First-principles data

low-density non-crystalline InGaZnO4 (mass density 5.24 g/cm³), O atom (bonded to 1 In and 2 Ga; 3.15 Å from the defect) at interstitial H (charge +1; as a hydroxyl; nearest metals Ga at 2.4 Å, Zn at 2.4 Å, In at 3.1 Å, Ga at 3.3 Å and Ga at 3.3 Å) | r2SCAN (remark: such values missed their lab check; a learned potential made the glass) | quadrupole coupling C_Q of ¹⁷O 5.33 MHz | field-gradient asymmetry η 0.35
In2O3 (amorphous), O atom (bonded to 4 In; 3.90 Å from the defect) at an O vacancy holding two H (charge 0; as two H on metals; the missing O was bonded to 4 In; nearest metals In at 1.8 Å, In at 2.4 Å, In at 2.5 Å, In at 3.1 Å and In at 3.7 Å) | LAK on r2SCAN geometries (remark: such values missed their lab check; a learned potential made the glass) | quadrupole coupling C_Q of ¹⁷O -2.40 MHz
amorphous In-Ga-Zn oxide (In:Ga:Zn = 2:1:2), O atom (bonded to 1 In and 3 Zn; 3.29 Å from the defect) at interstitial H (charge +1; as a hydroxyl; nearest metals In at 2.5 Å, In at 2.7 Å, In at 2.8 Å, Zn at 2.8 Å and In at 2.9 Å) | r2SCAN (remark: such values missed their lab check; a learned potential made the glass; includes a lasting rearrangement of the glass) | quadrupole coupling C_Q of ¹⁷O -3.32 MHz | field-gradient asymmetry η 0.79
In-Ga-Zn oxide (amorphous, 1:3:6 metal atomic ratio), O atom (bonded to 1 In, 1 Ga and 1 Zn; 2.90 Å from the defect) at interstitial H (charge -1; as H on metal; nearest metals Ga at 1.6 Å, Zn at 1.9 Å, Ga at 2.5 Å, Zn at 3.2 Å and Zn at 3.5 Å) | LAK on r2SCAN geometries (remark: such values missed their lab check; a learned potential made the glass; usually not the lowest form at this charge) | quadrupole coupling C_Q of ¹⁷O 4.06 MHz
amorphous In-Ga-Zn oxide (In:Ga:Zn = 2:1:1), O atom (bonded to 2 In, 1 Ga and 1 Zn at 1.92 to 2.56 Å), defect-free, quenched sample 1 | HSE06 on r2SCAN geometries (remark: such values missed their lab check; a learned potential made the glass) | quadrupole coupling C_Q of ¹⁷O 3.85 MHz
a-Ga-Zn-O (cation ratio Ga:Zn = 1:1), O atom (bonded to 1 Ga and 3 Zn at 1.94 to 2.05 Å), defect-free quenched configuration #1 | LAK on r2SCAN geometries (remark: such values missed their lab check; a learned potential made the glass; the sign means little, as η is near 1) | quadrupole coupling C_Q of ¹⁷O -1.87 MHz
amorphous Ga2O3, O atom (bonded to 2 Ga at 1.77 to 1.78 Å), defect-free, quenched sample 4 | r2SCAN with semicore states (remark: such values missed their lab check; a learned potential made the glass) | quadrupole coupling C_Q of ¹⁷O -5.45 MHz
In-Ga-Zn oxide (amorphous, 3:1:2 metal atomic ratio), O atom (bonded to 1 In, 1 Ga and 2 Zn; 3.65 Å from the defect) at an O vacancy (charge +2; the missing O was bonded to 1 In, 2 Ga and 1 Zn; nearest metals Zn at 2.0 Å, In at 2.1 Å, Ga at 2.2 Å, Ga at 2.3 Å and In at 3.7 Å) | r2SCAN (remark: such values missed their lab check; a learned potential made the glass; includes a lasting rearrangement of the glass) | quadrupole coupling C_Q of ¹⁷O -3.23 MHz | field-gradient asymmetry η 0.50
In-Ga-Zn oxide (amorphous, 2:1:3 metal atomic ratio), O atom (bonded to 1 In, 1 Ga and 2 Zn; 3.04 Å from the defect) at an O vacancy holding one H (charge -1; as H on metal; the missing O was bonded to 1 In, 2 Ga and 1 Zn; nearest metals Ga at 1.3 Å, In at 1.7 Å, Zn at 2.7 Å, Ga at 3.1 Å and Zn at 3.3 Å) | LAK on r2SCAN geometries (remark: such values missed their lab check; a learned potential made the glass; metals trap two of the electrons, and in HSE06 such forms are almost never as stable as charge +1; the sign means little, as η is near 1) | quadrupole coupling C_Q of ¹⁷O -2.68 MHz
amorphous Ga-Zn oxide (Ga:Zn = 2:1), O atom (bonded to 1 Ga and 2 Zn; 3.32 Å from the defect) at an O vacancy (charge 0; the missing O was bonded to 3 Ga; nearest metals Ga at 1.4 Å, Ga at 1.6 Å, Ga at 2.3 Å, Ga at 3.4 Å and Zn at 3.4 Å) | LAK on r2SCAN geometries (remark: such values missed their lab check; a learned potential made the glass; the sign means little, as η is near 1) | quadrupole coupling C_Q of ¹⁷O -3.78 MHz
a-In-Ga-O (cation ratio In:Ga = 3:1), O atom (bonded to 3 In at 2.05 to 2.10 Å), defect-free quenched configuration #2 | HSE06 on r2SCAN geometries (remark: such values missed their lab check; a learned potential made the glass) | quadrupole coupling C_Q of ¹⁷O 5.60 MHz
In-Ga-Zn oxide (amorphous, 3:2:1 metal atomic ratio), O atom (bonded to 2 In, 1 Ga and 1 Zn at 1.96 to 2.19 Å), defect-free quenched configuration #2 | HSE06 on r2SCAN geometries (remark: such values missed their lab check; a learned potential made the glass) | quadrupole coupling C_Q of ¹⁷O 1.87 MHz
In-Ga-Zn oxide (amorphous, 1:1:4 metal atomic ratio), O atom (of a hydroxyl; neighbours Zn at 2.01 Å (which has 4 O), Zn at 2.02 Å (4 O), Zn at 2.17 Å (4 O); H at 0.974 Å; 0.97 Å from the defect) at an O vacancy holding two H (charge +2; as one H on metal and a hydroxyl; the missing O was bonded to 1 Ga and 2 Zn; nearest metals Ga at 1.8 Å, Zn at 1.9 Å, Zn at 2.9 Å, Ga at 3.3 Å and Zn at 3.4 Å) | LAK on r2SCAN geometries (remark: such values missed their lab check; a learned potential made the glass) | quadrupole coupling C_Q of ¹⁷O -5.83 MHz | field-gradient asymmetry η 0.22
amorphous In-Ga-Zn oxide (In:Ga:Zn = 1:1:2), O atom (bonded to 1 In, 1 Ga and 2 Zn; 2.81 Å from the defect) at an O vacancy holding two H (charge +2; as one H on metal and a hydroxyl; the missing O was bonded to 3 In and 1 Zn; nearest metals Zn at 1.9 Å, In at 2.0 Å, In at 2.3 Å, In at 2.9 Å and Zn at 3.7 Å) | HSE06 on r2SCAN geometries (remark: such values missed their lab check; a learned potential made the glass) | quadrupole coupling C_Q of ¹⁷O -2.46 MHz
a-In-Zn-O (cation ratio In:Zn = 1:3), O atom (bonded to 1 In and 3 Zn at 1.93 to 2.11 Å), defect-free quenched configuration #1 | HSE06 on r2SCAN geometries (remark: such values missed their lab check; a learned potential made the glass) | quadrupole coupling C_Q of ¹⁷O 4.68 MHz
amorphous In-Ga-Zn oxide (In:Ga:Zn = 10:1:1), O atom (bonded to 2 In and 1 Ga; 3.94 Å from the defect) at an O vacancy holding one H (charge -1; as H on metal; the missing O was bonded to 3 In; nearest metals In at 2.1 Å, In at 2.2 Å, In at 2.3 Å, In at 2.6 Å and In at 3.6 Å) | HSE06 on r2SCAN geometries (remark: such values missed their lab check; a learned potential made the glass; it may ionize in a larger cell; metals trap two of the electrons, and in HSE06 such forms are almost never as stable as charge +1) | quadrupole coupling C_Q of ¹⁷O 5.25 MHz